Calculations on hexagonal Zr5CuSn3 (space group P6_3/mcm, hexagonal) with DFT-r2SCAN yield a rms displacement along one axis at 0 K (Zr) of 0.038 Å, a rms displacement along one axis at 0 K (Cu) of 0.052 Å and a rms displacement along one axis at 0 K (Sn) of 0.036 Å.
With DFT-r2SCAN, we obtain for monoclinic Pb2O(SO4) (space group C2/m, monoclinic) a rms displacement along one axis at 0 K (Pb) of 0.038 Å, a rms displacement along one axis at 0 K (S) of 0.048 Å and a rms displacement along one axis at 0 K (O) of 0.072 Å.
Calculations on SrPtIn (space group Pnma) with DFT-r2SCAN yield a rms displacement along one axis at 0 K (Sr) of 0.044 Å, a rms displacement along one axis at 0 K (Pt) of 0.036 Å and a rms displacement along one axis at 0 K (In) of 0.039 Å.
Calculations on monoclinic CsSnCl3 with r2SCAN+rVV10 yield a rms displacement along one axis at 0 K (Cs) of 0.054 Å, a rms displacement along one axis at 0 K (Sn) of 0.050 Å and a rms displacement along one axis at 0 K (Cl) of 0.071 Å.
With DFT-r2SCAN, we obtain for cubic Zr3Zn3N (space group Fd-3m, cubic) a rms displacement along one axis at 0 K (Zr) of 0.035 Å, a rms displacement along one axis at 0 K (Zn) of 0.043 Å and a rms displacement along one axis at 0 K (N) of 0.053 Å.
Calculations on tetragonal LaCuSb2 (space group P4/nmm, tetragonal) with r2SCAN+rVV10 yield a rms displacement along one axis at 0 K (La) of 0.036 Å, a rms displacement along one axis at 0 K (Cu) of 0.054 Å and a rms displacement along one axis at 0 K (Sb) of 0.039 Å.
With DFT-r2SCAN, we obtain for orthorhombic SrPdGa3 (space group Cmcm, orthorhombic) a rms displacement along one axis at 0 K (Sr) of 0.042 Å, a rms displacement along one axis at 0 K (Pd) of 0.040 Å and a rms displacement along one axis at 0 K (Ga) of 0.045 Å.
Calculations on tetragonal TaVO4 (space group I4_1md, tetragonal) with r2SCAN+U yield a rms displacement along one axis at 0 K (Ta) of 0.028 Å, a rms displacement along one axis at 0 K (V) of 0.037 Å and a rms displacement along one axis at 0 K (O) of 0.054 Å.
Calculations on monoclinic MgB2O4 (space group C2/c, monoclinic) with DFT-r2SCAN yield a rms displacement along one axis at 0 K (Mg) of 0.050 Å, a rms displacement along one axis at 0 K (B) of 0.049 Å and a rms displacement along one axis at 0 K (O) of 0.048 Å.
With DFT-r2SCAN, we obtain for orthorhombic TaNiB2 (space group Pnma, orthorhombic) a rms displacement along one axis at 0 K (Ta) of 0.026 Å, a rms displacement along one axis at 0 K (Ni) of 0.036 Å and a rms displacement along one axis at 0 K (B) of 0.053 Å.
Calculations on LiNbO3-type ZnTiO3 (space group R3c) with DFT-r2SCAN yield a rms displacement along one axis at 0 K (Zn) of 0.043 Å, a rms displacement along one axis at 0 K (Ti) of 0.038 Å and a rms displacement along one axis at 0 K (O) of 0.055 Å.
Calculations on monoclinic Co(BF4)2 (space group C2/c, monoclinic) with r2SCAN+U+rVV10 yield a rms displacement along one axis at 0 K (Co) of 0.051 Å, a rms displacement along one axis at 0 K (B) of 0.061 Å and a rms displacement along one axis at 0 K (F) of 0.069 Å.
With DFT-r2SCAN, we obtain for YMnAlS4 (space group Imma) a rms displacement along one axis at 0 K (Y) of 0.042 Å, a rms displacement along one axis at 0 K (Mn) of 0.055 Å, a rms displacement along one axis at 0 K (Al) of 0.051 Å and a rms displacement along one axis at 0 K (S) of 0.052 Å.
With r2SCAN+rVV10, we obtain for Ba3In2As4 (space group C2/c) a rms displacement along one axis at 0 K (Ba) of 0.043 Å, a rms displacement along one axis at 0 K (In) of 0.040 Å and a rms displacement along one axis at 0 K (As) of 0.045 Å.
With DFT-r2SCAN, we obtain for tetragonal Al4C2SeS (space group I-4, tetragonal) a rms displacement along one axis at 0 K (Al) of 0.048 Å, a rms displacement along one axis at 0 K (C) of 0.053 Å, a rms displacement along one axis at 0 K (Se) of 0.038 Å and a rms displacement along one axis at 0 K (S) of 0.047 Å.
With r2SCAN+U, we obtain for beta-NaFeO2 a rms displacement along one axis at 0 K (Na) of 0.065 Å, a rms displacement along one axis at 0 K (Fe) of 0.042 Å and a rms displacement along one axis at 0 K (O) of 0.061 Å.
With DFT-r2SCAN, we obtain for double perovskite Ca2InTaO6 a rms displacement along one axis at 0 K (Ca) of 0.049 Å, a rms displacement along one axis at 0 K (In) of 0.031 Å, a rms displacement along one axis at 0 K (Ta) of 0.027 Å and a rms displacement along one axis at 0 K (O) of 0.057 Å.
With DFT-r2SCAN, we obtain for monoclinic Ba2MoO3F4 (space group Cc, monoclinic) a rms displacement along one axis at 0 K (Ba) of 0.039 Å, a rms displacement along one axis at 0 K (Mo) of 0.034 Å, a rms displacement along one axis at 0 K (O) of 0.063 Å and a rms displacement along one axis at 0 K (F) of 0.069 Å.
Calculations on cubic Cu3MoS4 (space group P-43m, cubic) with DFT-r2SCAN yield a rms displacement along one axis at 0 K (Cu) of 0.053 Å, a rms displacement along one axis at 0 K (Mo) of 0.037 Å and a rms displacement along one axis at 0 K (S) of 0.052 Å.
With DFT-r2SCAN, we obtain for tetragonal Zr9Ni2P4 (space group P4/mbm, tetragonal) a rms displacement along one axis at 0 K (Zr) of 0.036 Å, a rms displacement along one axis at 0 K (Ni) of 0.043 Å and a rms displacement along one axis at 0 K (P) of 0.045 Å.
Calculations on trigonal BaSrAg2As2 (space group P-3m1, trigonal) with r2SCAN+rVV10 yield a rms displacement along one axis at 0 K (Ba) of 0.039 Å, a rms displacement along one axis at 0 K (Sr) of 0.044 Å, a rms displacement along one axis at 0 K (Ag) of 0.044 Å and a rms displacement along one axis at 0 K (As) of 0.045 Å.
Calculations on tetragonal LaPd2Ga2 (space group P4/nmm, tetragonal) with DFT-r2SCAN yield a rms displacement along one axis at 0 K (La) of 0.041 Å, a rms displacement along one axis at 0 K (Pd) of 0.044 Å and a rms displacement along one axis at 0 K (Ga) of 0.047 Å.
With r2SCAN+U, we obtain for triclinic Sr3V2O6 (space group P-1, triclinic) a rms displacement along one axis at 0 K (Sr) of 0.038 Å, a rms displacement along one axis at 0 K (V) of 0.039 Å and a rms displacement along one axis at 0 K (O) of 0.058 Å.
With DFT-r2SCAN, we obtain for β-Bi2O3 a rms displacement along one axis at 0 K (Bi) of 0.033 Å and a rms displacement along one axis at 0 K (O) of 0.066 Å.
With r2SCAN+U, we obtain for orthorhombic BaCrF5 (space group P2_12_12_1, orthorhombic) a rms displacement along one axis at 0 K (Ba) of 0.039 Å, a rms displacement along one axis at 0 K (Cr) of 0.040 Å and a rms displacement along one axis at 0 K (F) of 0.065 Å.
With DFT-r2SCAN, we obtain for monoclinic CaAl4O7 (space group C2/c, monoclinic) a rms displacement along one axis at 0 K (Ca) of 0.048 Å, a rms displacement along one axis at 0 K (Al) of 0.044 Å and a rms displacement along one axis at 0 K (O) of 0.056 Å.
With r2SCAN+rVV10, we obtain for rhombohedral BiInSe3 (space group R3m, rhombohedral) a rms displacement along one axis at 0 K (Bi) of 0.037 Å, a rms displacement along one axis at 0 K (In) of 0.045 Å and a rms displacement along one axis at 0 K (Se) of 0.046 Å.
With r2SCAN+rVV10, we obtain for cubic Hg3Te2Br2 (space group I2_13, cubic) a rms displacement along one axis at 0 K (Hg) of 0.050 Å, a rms displacement along one axis at 0 K (Te) of 0.044 Å and a rms displacement along one axis at 0 K (Br) of 0.057 Å.
Calculations on Ti3Pt4Bi2Sb2 (space group I-42m) with DFT-r2SCAN yield a rms displacement along one axis at 0 K (Ti) of 0.041 Å, a rms displacement along one axis at 0 K (Pt) of 0.030 Å, a rms displacement along one axis at 0 K (Bi) of 0.031 Å and a rms displacement along one axis at 0 K (Sb) of 0.033 Å.
Calculations on orthorhombic ordered Sb2Se1.5S1.5 (space group Pmc2_1, orthorhombic) with r2SCAN+rVV10 yield a rms displacement along one axis at 0 K (Sb) of 0.045 Å, a rms displacement along one axis at 0 K (Se) of 0.046 Å and a rms displacement along one axis at 0 K (S) of 0.057 Å.
Calculations on CuAuF4 (space group P-1) with DFT-r2SCAN yield a rms displacement along one axis at 0 K (Cu) of 0.047 Å, a rms displacement along one axis at 0 K (Au) of 0.036 Å and a rms displacement along one axis at 0 K (F) of 0.069 Å.
Calculations on perovskite NaNiF3 with r2SCAN+U yield a rms displacement along one axis at 0 K (Na) of 0.067 Å, a rms displacement along one axis at 0 K (Ni) of 0.040 Å and a rms displacement along one axis at 0 K (F) of 0.063 Å.